Crystal & Symmetry & System & Method & Remark & Result \\
\hline
LaCu3P2(100) & C2/m, #12 & t_film = 19.8 Å & DFT-HSE06 & - & calculated E_gap 0.00 eV \\
laurite (RuS2) & - & (110) face, t_film = 7.9 Å & DFT (LDA) & - & E_vac − E_VBM 5.00 eV \\
CaY2Al9 & R-3m, #166 & tungsten-on-calcium substitution, substitution level 1/4 & r2SCAN+SOC & - & DOS within ~0.4 eV of EF 0.452 states/eV per atom \\
ScBi3O6 & P2_1/c, #14 & - & r2SCAN+rVV10 & - & formation energy per atom -1.93 eV per atom \\
CdCl2-type CoCl2 & - & - & r2SCAN+SOC & - & net magnetization 1.00 μB per atom \\
TiSn3S6Se2 & R-3m, #166 & tellurium-on-selenium substitution, substitution level 1/4 & HLE17 & - & median photon energy hν for optical transitions 3.255 eV \\
Cs3RbK2Sb2(11-20) & P3m1, #156 & t_film = 9.2 Å & DFT-HSE06 & - & E_vac − E_VBM 2.57 eV \\
SrPdSi & P2_13, #198 & - & DFT-PBEsol & - & DOS within ~0.4 eV of EF 0.310 states/eV per atom \\
Mg4Au3Ga(110) & P4/mmm, #123 & t_film = 11.6 Å & DFT (LDA) & doubtful: it includes the strain energy of another functional's geometry & surface energy γ 1.11 J/m^2 \\
Sc4AlN3 & P63/mmc & Si substituting for Al, 25% Si & HSE12s & - & DOS within ~0.4 eV of EF 0.171 states/eV per atom \\
ScAgSn & P63mc & Cd substituting for Sn, 1 in 12 & DFT-r2SCAN & - & DOS within ~0.4 eV of EF 0.306 states/eV per atom \\
kesterite-type Cu2ZnGeS4 & - & tantalum-on-germanium substitution, substitution level 1/4 & MACE-MPA-0 (machine-learned potential) & - & energy of substitution -1.09 eV \\
Mn3Al2Si3 & P-1, #2 & phosphorus-on-silicon substitution (next to 1 Al and 6 Mn), substitution level 1/12 & r2SCAN+rVV10 & doubtful: the cells may be in different spin or electronic states, so their differences needn't come from the stated change & DOS within ~0.4 eV of EF 0.346 states/eV per atom; spin polarization near the Fermi level -60.63 %; maximum atom-resolved spin moment 2.314 μ_B \\
Pb5SSe3Te(100) & I4mm, #107 & t_film = 6.5 Å & DFT-HSE06 & - & surface energy γ 0.38 J/m^2 \\
CaHgI2(11-20) & R-3m, #166 & t_film = 6.6 Å & HSEsol & - & E_vac − E_VBM 6.28 eV \\
hexagonal perovskite Ba5Nb4O15 & - & nickel-on-niobium substitution (3-fold site), substitution level 1/4 & DFT-r2SCAN & - & energy of substitution 10.16 eV \\